Simulation summary

We ran DFT (r2SCAN) on LaY4Al in P4/mmm and found that its nearest neighbours (Y–Al) is 3.15 Å, its nearest neighbours (Y–Y) is 3.63 Å and its nearest neighbours (La–La) is 3.64 Å. When F6 Hg2 Tc1 Tl1 in P21/m is calculated with r2SCAN+rVV10, the mean Bader charge (Tl) is 0.88 e, the mean Bader charge (Hg) is 0.41 e, the mean Bader charge (Tc) is 2.42 e and the mean Bader charge (F) is -0.69 e. We ran DFT (r2SCAN) on Ag1 Au1 Ca1 Pd1 in I-4m2 and found that its energy of formation is -0.49 eV/atom. When In1 La3 O6 in Cmc21 is calculated with DFT (r2SCAN), the shear modulus is 45.4 GPa, the Young's modulus is 121 GPa, the Poisson ratio is 0.33, the density is 6.33 g/cm³, the hydrostatic bulk modulus is 118 GPa and the universal anisotropy index is 0.35. We ran r2SCAN+rVV10 on C10H6O4 in P21/c and found that its mean Bader charge (C) is 0.39 e, its mean Bader charge (H) is 0.13 e and its mean Bader charge (O) is -1.17 e. We ran DFT (r2SCAN) on Al1 Sn3 Zr2 in Amm2 and found that its interband ε2 (0.5 eV) is 41, its interband ε2 (0.75 eV) is 29, its interband ε2 (1 eV) is 27, its interband ε2 (1.25 eV) is 26, its interband ε2 (1.5 eV) is 24 and its interband ε2 (2 eV) is 23. We ran DFT (r2SCAN) on La1 Ni4 Pd1 in Cmmm and found that its site moments (La) is -0.08 μB and its site moments (Pd) is 0.11 μB. In experiments on EuCl3·6H2O (P2/c), the refractive index is 1.57 (at 589 nm, least principal value). We ran r2SCAN+rVV10 shifted to the HSE06 gap on EuCl3·6H2O in P2/c and found that its refractive index at long wavelengths is 1.58, its electronic permittivity is 2.51, its refractive index at 589 nm is 1.61, its birefringence at long wavelengths is 0.029, its birefringence at 589 nm is 0.045 and its Abbe number is 18. When Cu1 Ho1 Pb1 Se3 in Pnma is calculated with DFT (r2SCAN) (remark: 4f levels left out), the calculated band gap is 1.48 eV. When F5 Fe1 Sr1 in C2/c is calculated with r2SCAN+U, the distance to the next valence band of its spin is 0.74 eV. We ran r2SCAN+rVV10 on CsGaSe2-mC64 and found that its elastic constant (C46) is 0.0 GPa. We ran DFT (r2SCAN) on C2 O6 Sr1 Tl1 in C2/c and found that its mean Bader basin volume (Tl) is 22.1 Å³, its mean Bader basin volume (Sr) is 17.0 Å³, its mean Bader basin volume (C) is 3.4 Å³ and its mean Bader basin volume (O) is 15.5 Å³. We ran DFT (r2SCAN) on Ag5 Al2 Zn2 in P-1 and found that its quadrupole coupling size (Al) is 3.72 MHz and its highest NQR line (Al) is 1.08 MHz. When Au2 Ca1 O8 Sr4 in I4/mmm is calculated with DFT (r2SCAN), the hole mass (in the ab plane) is 1.4 m_e and the hole mass (along c) is 3.4 m_e. We ran r2SCAN+rVV10 on C4H22Cl3NdO10 in P-1 and found that its energy of formation is -1.04 eV/atom. When As1 Mo1 O6 Sr1 in P312 is calculated with r2SCAN+U, the bulk modulus is 109 GPa.